At the r²SCAN level, Al-doped ZnTe (F-43m, 5.6×10²⁰ cm⁻³, 3.12% of Zn sites substituted) (periodically repeated neutral impurity, at the pure host's r2SCAN+rVV10 lattice constants, SOC not included) (remark: not checked against measurements) shows an energy of the conduction valley at L relative to the band edge (undoped host) of 0.355 eV and a change on doping in the energy of the conduction valley at L relative to the band edge of -0.005 eV.

According to TASK on r2SCAN geometries, the F-43m phase of ZnTe with Ga-for-Zn substitution at 6.25% of the Zn positions (doping level 1.1×10²¹ cm⁻³) (periodically repeated neutral impurity, at the pure host's r2SCAN+rVV10 lattice constants, SOC not included) (remark: not checked against measurements) has an energy of the conduction valley at L relative to the band edge (undoped host) of 0.263 eV.

At the r²SCAN level, the F-43m phase of SiGe with Be-for-Si substitution at 6.25% of the Si positions (doping level 1.5×10²¹ cm⁻³) (ordered alloy, neutral dopants in a periodic supercell, undoped r2SCAN lattice parameters, without SOC) (remark: not checked against measurements) shows an energy of the conduction valley at L relative to the band edge (undoped host) of 0.421 eV and a change on doping in the energy of the conduction valley at L relative to the band edge of 0.037 eV.

At the r²SCAN level, the F-43m phase of SiGe with V-for-Ge substitution at 6.25% of the Ge positions (doping level 1.5×10²¹ cm⁻³) (ordered alloy, neutral dopants in a periodic supercell, undoped r2SCAN lattice parameters, without SOC) (remark: not checked against measurements) shows an energy of the conduction valley at L relative to the band edge (undoped host) of 0.421 eV.

At the HSE06 on r2SCAN geometries level, AlSb (F-43m) with Mg on 3.12% of the Al sites (5.4×10²⁰ cm⁻³) (periodic array of neutral dopants, at the undoped r2SCAN+rVV10 lattice, no spin-orbit coupling) (remark: not checked against measurements) shows an energy of the conduction valley at L relative to the band edge (undoped host) of 0.191 eV, a change on doping in the energy of the conduction valley at L relative to the band edge of 0.019 eV, an energy of the conduction valley at Γ relative to the band edge (undoped host) of 0.527 eV and a change on doping in the energy of the conduction valley at Γ relative to the band edge of 0.052 eV.

At the LAK on r2SCAN geometries level, the F-43m phase of GaSb with Zn-for-Ga substitution at 6.25% of the Ga positions (doping level 1.1×10²¹ cm⁻³) (periodically repeated neutral impurity, at the pure host's r2SCAN+rVV10 lattice constants, SOC not included) (remark: not checked against measurements) shows an energy of the conduction valley at L relative to the band edge (undoped host) of 0.132 eV, a change on doping in the energy of the conduction valley at L relative to the band edge of -0.019 eV, an energy of the conduction valley at 0.81 of the way from Γ to X relative to the band edge (undoped host) of 0.467 eV and a change on doping in the energy of the conduction valley at 0.81 of the way from Γ to X relative to the band edge of -0.032 eV.

At the LAK on r2SCAN geometries level, C-doped AlSb (F-43m, 2.7×10²⁰ cm⁻³, 1.56% of Al sites substituted) (periodically repeated neutral impurity, at the pure host's r2SCAN+rVV10 lattice constants, SOC not included) (remark: not checked against measurements) shows an energy of the conduction valley at L relative to the band edge (undoped host) of 0.216 eV, a change on doping in the energy of the conduction valley at L relative to the band edge of 0.004 eV, an energy of the conduction valley at Γ relative to the band edge (undoped host) of 0.706 eV and a change on doping in the energy of the conduction valley at Γ relative to the band edge of 0.002 eV.

According to TASK on r2SCAN geometries, S-doped SiGe (F-43m, 3.7×10²⁰ cm⁻³, 1.56% of Ge sites substituted) (non-SOC calculation, atomically ordered alloy, regular array of charge-neutral dopants, local symmetry -43m, undoped lattice constants from r2SCAN) (remark: not checked against measurements; another form is close in energy, and other methods may prefer it; its carriers are neither clearly free nor bound) has an energy of the conduction valley at L relative to the band edge (undoped host) of 0.541 eV.

At the TASK on r2SCAN geometries level, Te-doped AlSb (F-43m, 5.4×10²⁰ cm⁻³, 3.12% of Sb sites substituted) (periodically repeated neutral impurity, at the pure host's r2SCAN+rVV10 lattice constants, SOC not included) (remark: not checked against measurements) shows an energy of the conduction valley at L relative to the band edge (undoped host) of 0.373 eV, a change on doping in the energy of the conduction valley at L relative to the band edge of 0.014 eV, an energy of the conduction valley at Γ relative to the band edge (undoped host) of 0.956 eV and a change on doping in the energy of the conduction valley at Γ relative to the band edge of -0.025 eV.

At the TASK on r2SCAN geometries level, Be-doped SiGe (F-43m, 7.3×10²⁰ cm⁻³, 3.12% of Si sites substituted) (ordered alloy, neutral dopants in a periodic supercell, undoped r2SCAN lattice parameters, without SOC) (remark: not checked against measurements) shows an energy of the conduction valley at L relative to the band edge (undoped host) of 0.541 eV and a change on doping in the energy of the conduction valley at L relative to the band edge of 0.012 eV.

At the r²SCAN level, Y-doped GaSb (F-43m, 5.5×10²⁰ cm⁻³, 3.12% of Ga sites substituted) (periodic array of neutral dopants, undoped r2SCAN+rVV10 lattice, site symmetry 3m, no SOC) (remark: not checked against measurements; another form is close in energy, and other methods may prefer it) shows an energy of the conduction valley at L relative to the band edge (undoped host) of 0.194 eV, a change on doping in the energy of the conduction valley at L relative to the band edge of -0.064 eV, an energy of the conduction valley at 0.81 of the way from Γ to X relative to the band edge (undoped host) of 0.557 eV and a change on doping in the energy of the conduction valley at 0.81 of the way from Γ to X relative to the band edge of -0.190 eV.

At the HSE06 on r2SCAN geometries level, GaAs (F-43m) with F on 3.12% of the As sites (6.9×10²⁰ cm⁻³) (periodic dopants (q = 0, site sym. mm2), undoped r2SCAN cell, w/o SOC) (remark: not checked against measurements) shows an energy of the conduction valley at L relative to the band edge (undoped host) of 0.411 eV and a change on doping in the energy of the conduction valley at L relative to the band edge of -0.118 eV.

At the LAK on r2SCAN geometries level, Br-doped ZnTe (F-43m, 5.6×10²⁰ cm⁻³, 3.12% of Te sites substituted) (periodically repeated neutral impurity, at the pure host's r2SCAN+rVV10 lattice constants, SOC not included) (remark: not checked against measurements) shows an energy of the conduction valley at L relative to the band edge (undoped host) of 0.255 eV and a change on doping in the energy of the conduction valley at L relative to the band edge of 0.214 eV.